According to r²SCAN+rVV10, Al1 Ga7 Sb8 [F$\bar{4}$3m] has a magnetic moment per atom of 0.00 μB per atom.
According to r²SCAN+rVV10, Cs2 H2 S1 Se1 [P4$_2$/m] has an incompressibility of 17 GPa.
According to r2SCAN, Pt9 Rh7 Ta4 [P4/mmm] has a shear modulus of 119 GPa and an elastic modulus (E) of 312 GPa.
According to r2SCAN, potassium disulfate [C2/c] has an incompressibility of 27 GPa.
At the r2SCAN level, Co2 Ni3 P3 [I4/mmm] shows an incompressibility of 188 GPa.
At the r2SCAN level, Al6 Sc1 Zr7 [P$\bar{6}$m2] shows a magnetic moment per atom of 0.00 μB per atom.
According to r²SCAN+rVV10, In1 Sc1 Se2(0001) [P6$_3$/mmc] has an ionization energy of 4.40 eV.
At the PBEsol level, Al2 Ir1 Pd2 Sb1 [P4/nmm] shows an incompressibility of 110 GPa.
According to HSE06, neodymium(III) tungstate [C2/c] (remark: 4f levels left out) has a calculated E$_g$ (direct) of 5.40 eV.
At the r²SCAN+rVV10 level, Ge1 Sb1 Sn1 Te1 [R$\bar{3}$m] shows a magnetic moment per atom of 0.00 μB per atom.
According to r2SCAN, Hf1 O7 Ta2 [Pnma] has a theoretical density of 8.83 g cm⁻³, an energy above the lowest-energy combination of other phases of 16 meV per atom and a crystal binding energy relative to isolated atoms of 7.50 eV atom⁻¹.
According to r2SCAN, C1 Mn2(110) [Pbcn] has an E$_{vac}$ − E$_F$ of 3.47 eV.
At the a hydrogen-like model (on r²SCAN+rVV10's band mass) level, a germanium-for-indium substitution (GeIn) in As8 In2 Mg3 Sn3 [P$\bar{4}$2m] (remark: a hydrogen-like estimate) shows a depth of the Ge donor level below the CBM of 0.01 eV and a distance of the deepest charge transition level from the closer band edge of 0.01 eV.
At the r2SCAN level, Al1 Ga1 Hf2(110) [I4$_1$md] shows an E$_{surf}$ of 1.81 J/m^2.
According to r2SCAN, Al1 Ba3 Li1 Sb2 Se2 [P2/m] has a V/N of 33.1 Å³ per atom.
According to r²SCAN+U, Fe5 Mg1 O24 V6 [P1] has a theoretical density of 3.51 g cm⁻³ and an energy above the lowest-energy combination of other phases of 31 meV per atom.
At the r2SCAN level, B4 Co6 Hf1 Sc1(010) [Pmmm] shows a r²SCAN adsorption energy of N of -1.25 eV.
According to r2SCAN, the (001) surface of Hf3GeSi5 [Cmcm] has an E$_{surf}$ of 1.46 J/m^2.
According to r2SCAN, Ag2 Cs1 I3 [Pnma] has a magnetic moment per atom of 0.00 μB per atom.
At the r²SCAN+U level, La16Ni7CrO24F16 [P-1] (remark: the magnetic order is undecided) shows a magnetic moment per atom of 0.09 μB per atom.
At the r²SCAN+rVV10 level, O7 Ti2 W1 [P2$_1$/m] shows a formation energy from the elements of -2.91 eV atom⁻¹.
According to r2SCAN, Ag1 Ca17 Mo5 O36 Tc1 [P1] has a calculated energy gap of 0.88 eV.
At the G₀W₀@r²SCAN (with r²SCAN's spin-orbit coupling added) level, Bi3 Na3 S2 Se4 [P$\bar{3}$m1] shows a calculated minimum direct band gap (G0W0+SOC) of 1.32 eV and a calculated minimum direct gap minus fundamental gap from G0W0 with spin-orbit coupling of 0.20 eV.
According to r2SCAN, Ca2LaCd2Ge2O8(AsO4) [Ibca] has a magnetic moment per atom of 0.00 μB per atom.